DFT results

CaSnHf2O6 in Amm2; GGA-PBEsol; calculated smallest direct gap 2.952 eV
WSTe in R3m; GW (G0W0@PBE); calculated smallest direct gap 2.030 eV
Li2MgSb2O7 in I4/mmm, under 3 GPa pressure; GGA-PBE; mean electron effective mass 0.37 m_e
ordered In0.75Ga0.25S in P3m1; PBE+D3(BJ); formation energy -0.6 eV/atom
AlSbSeTe2 in R3m; LDA; lowest optical phonon at the zone centre (negative if imaginary) 47.26 cm⁻¹
zinc blende AlP, -3% equibiaxial strain in (110), other strain components zero; GFN1-xTB (tight binding) (remark: without LO-TO splitting); highest zone-center phonon frequency 418 cm-1; vs experiment: unstrained AlP (F-43m): zone-centre TO phonon 54.3 meV, or 438 cm⁻¹
Ba2HfPbO6 in P4/mmm; LDA; lowest optical phonon at the zone centre (negative if imaginary) 77.01 cm⁻¹
YSc3Al2N6 in C2, biaxial ε_∥ = -1%, (001) plane; MACE-MPA-0 (machine-learned potential); energy relative to the unstrained cell 3.311 meV/atom; mean in-plane stress, positive in tension -4.875 GPa